At the transition-state theory on HSE06-D3(BJ)//r2SCAN+rVV10 with a ωB97M-V cluster correction level, the reaction O-SiH(NMe2)2* + tBuOH → O-SiH(NMe2)(OtBu)* + HNMe2 (co-reactant's ligand exchange; following O-H* + SiH(NMe2)3 → O-SiH(NMe2)2* + HNMe2; the grafted Si is bonded to one O of the surface) on SiO2(101) (α-cristobalite, 4.9 single silanols/nm²) (periodic cell with a 1.63 nm² cross section) (remark: r2SCAN+rVV10 missed its lab check on barriers; a higher saddle may lie on the way) shows a log10(k/s⁻¹) from the adsorbed state at 100 °C of -6.2, a log10(k/s⁻¹) from the adsorbed state at 200 °C of -2.4, a log10(k/s⁻¹) from the adsorbed state at 300 °C of 0.0 and a log10(k/s⁻¹) from the adsorbed state at 400 °C of 1.7.
According to transition-state theory on HSE06-D3(BJ)//r2SCAN+rVV10 with a CCSD(T) cluster correction, the reaction N-H* + SiMe2Cl2 → N-SiMe2Cl* + HCl (first ligand exchange) on β-Si3N4(0001) terminated with 6.0 NH2 and 6.0 NH groups per nm² (periodic cell with a 1.50 nm² cross section) (remark: r2SCAN+rVV10 missed its lab check on barriers) has a log10(k/s⁻¹) from the adsorbed state at 300 °C of 5.3 and a log10(k/s⁻¹) from the adsorbed state at 400 °C of 6.2.